DFT results

## Rb2S3 in Cmc21
DFT-HSE06 results
calculated Eg^dir: 2.45 eV